First-principles data

Calculations on Ca on Ga's site next to N on O's site in beta-Ga2O3 in C2/m (charge +3, spin 1/2, on the O site with 3 Ga at a mean 1.91 Å and the Ga site with 6 O at a mean 2.00 Å, about C1 symmetry, nucleus: N with 2 O at 1.33 to 1.36 Å and 1 Ga at 2.24 Å, part of the defect and with the most spin) with DFT-HSE06 yield a smallest-magnitude principal value of the ¹⁴N hyperfine tensor of 3.75 MHz, an intermediate-magnitude principal value of the ¹⁴N hyperfine tensor of 4.78 MHz, a ¹⁴N HFC tensor principal value of greatest magnitude of 120 MHz and a core-polarization correction to the ¹⁴N Fermi-contact hyperfine coupling of -38.3 MHz. With DFT-HSE06, we obtain for a vanadium substitutional on Al in wurtzite AlN (charge 0, spin 1, about C3v symmetry, nucleus: N with 3 Al at 1.87 to 1.89 Å and 1 V at 1.97 Å, 1.97 Å from the atom with the most spin, mean of 3 alike) a smallest-magnitude principal value of the ¹⁴N hyperfine tensor of -2.18 MHz, an intermediate-magnitude principal value of the ¹⁴N hyperfine tensor of -2.85 MHz, a ¹⁴N HFC tensor principal value of greatest magnitude of -3.75 MHz and a core-polarization correction to the ¹⁴N Fermi-contact hyperfine coupling of 0.04 MHz. Calculations on a defect pair of an O substitutional on N and a Mg substitutional on B in hexagonal BN (at the measured lattice, charge +1, spin 1/2, about Cs symmetry, nucleus: N with 3 B at 1.44 to 1.45 Å, 2.43 Å from the atom with the most spin, mean of 2 alike, the higher in isotropic coupling's size of 2 such) with DFT-HSE06 yield a smallest-magnitude principal value of the ¹⁴N hyperfine tensor of 3.53 MHz, an intermediate-magnitude principal value of the ¹⁴N hyperfine tensor of 3.62 MHz, a ¹⁴N HFC tensor principal value of greatest magnitude of 8.75 MHz and a core-polarization correction to the ¹⁴N Fermi-contact hyperfine coupling of -1.55 MHz. Calculations on a defect pair of a S substitutional on O and a N substitutional on O in baddeleyite-type HfO₂ (charge 0, spin 1/2, on the O site with 4 Hf at a mean 2.20 Å and the O site with 3 Hf at a mean 2.08 Å, about C1 symmetry, nucleus: N with 4 Hf at 2.14 to 2.33 Å, part of the defect and with the most spin) with DFT-HSE06 (remark: this charge is never the stable one) yield a smallest-magnitude principal value of the ¹⁴N hyperfine tensor of 11.1 MHz, an intermediate-magnitude principal value of the ¹⁴N hyperfine tensor of 11.4 MHz, a ¹⁴N HFC tensor principal value of greatest magnitude of 77.0 MHz and a core-polarization correction to the ¹⁴N Fermi-contact hyperfine coupling of -22.2 MHz. With DFT-HSE06, we obtain for a Pd substitutional on Si in beta-Si₃N₄ (charge -1, spin 3/2, about Cs symmetry, nucleus: N with 2 Si at 1.66 to 1.67 Å and 1 Pd at 2.01 Å, 2.01 Å from the atom with the most spin, mean of 2 alike) (remark: the ground state is unsure) a smallest-magnitude principal value of the ¹⁴N hyperfine tensor of 6.54 MHz, an intermediate-magnitude principal value of the ¹⁴N hyperfine tensor of 8.04 MHz, a ¹⁴N HFC tensor principal value of greatest magnitude of 16.8 MHz and a core-polarization correction to the ¹⁴N Fermi-contact hyperfine coupling of -3.98 MHz. With DFT-HSE06, we obtain for Sc on Ga's site next to a vacancy of N in wurtzite GaN in P63mc (charge -1, spin 1, about Cs symmetry, nucleus: N with 4 Ga at 1.94 to 1.99 Å, 4.33 Å from the atom with the most spin, mean of 2 alike) (remark: the ground state is unsure) a smallest-magnitude principal value of the ¹⁴N hyperfine tensor of 6.73 MHz, an intermediate-magnitude principal value of the ¹⁴N hyperfine tensor of 6.77 MHz, a ¹⁴N HFC tensor principal value of greatest magnitude of 9.37 MHz and a core-polarization correction to the ¹⁴N Fermi-contact hyperfine coupling of -0.65 MHz. Calculations on a defect pair of a Zr substitutional on Al and a N substitutional on O in α-Al₂O₃ (charge -1, spin 1/2, about C1 symmetry, nucleus: N with 3 Al at 1.83 to 1.92 Å and 1 Zr at 2.06 Å, part of the defect, 2.06 Å from the atom with the most spin) with DFT-HSE06 yield a smallest-magnitude principal value of the ¹⁴N hyperfine tensor of -1.01 MHz, an intermediate-magnitude principal value of the ¹⁴N hyperfine tensor of -1.69 MHz, a ¹⁴N HFC tensor principal value of greatest magnitude of -1.91 MHz and a core-polarization correction to the ¹⁴N Fermi-contact hyperfine coupling of 0.67 MHz.